Within MS2, NaAgSc2Se4 (P4/mmm) is found to have a density of states within about 0.4 eV of the Fermi level of 0.222 states/eV per atom. An ultrathin sheet of NbS2 was studied in GFN1-xTB (tight binding), where its density of states within about 0.4 eV of the Fermi level equals 0.902 states/eV per atom. Ag substituting for Pt in PtPd2NiSi2 (P-4m2) (1 in 4) was studied in DFT-PBEsol, where its density of states within about 0.4 eV of the Fermi level equals 0.459 states/eV per atom. Ge_N in AcN (P6_3mc) (1-in-24 replacement) was studied in DFT (r2SCAN), where its density of states within about 0.4 eV of the Fermi level equals 0.271 states/eV per atom. A neutral Al vacancy (site 3 of 4) in Al4HfZrC5 (R3m) (33-atom cell) was studied in DFT-PBE, where its density of states within about 0.4 eV of the Fermi level equals 0.270 states/eV per atom. An ultrathin sheet of TiSnSe4 was studied in DFT-PBEsol, where its density of states within about 0.4 eV of the Fermi level equals 0.293 states/eV per atom. Neutral Ni_Cu in Ni2CuZn (Fm-3m) (supercell of 32 atoms) was studied in DFT-PBEsol, where its density of states within about 0.4 eV of the Fermi level equals 0.593 states/eV per atom. A neutral Ti-on-Hf antisite in HfTi3N4 (Pm-3m) (32-atom cell) was studied in DFT-PBEsol, where its density of states within about 0.4 eV of the Fermi level equals 0.402 states/eV per atom. Neutral Mn_Nb in ordered Ta0.5Nb0.5Mn2 (F-43m) (supercell of 24 atoms) was studied in optB88-vdW, where its density of states within about 0.4 eV of the Fermi level equals 1.401 states/eV per atom, its spin polarisation near the Fermi level equals -5.39 % and its largest spin moment on one atom equals 2.612 μB. Within DFT (r2SCAN), WVC2 (Pmm2) is found to have a density of states within about 0.4 eV of the Fermi level of 0.651 states/eV per atom. Au_Co in CoSi2 (R-3m) (1-in-8 doping, with -1% equibiaxial strain parallel to (111)) was studied in SCAN, where its density of states within about 0.4 eV of the Fermi level equals 0.262 states/eV per atom. Al substituting for Si in EuGe2-type CaSi2 (P-3m1) (1 in 18) was studied in DFT-PBE, where its density of states within about 0.4 eV of the Fermi level equals 0.202 states/eV per atom.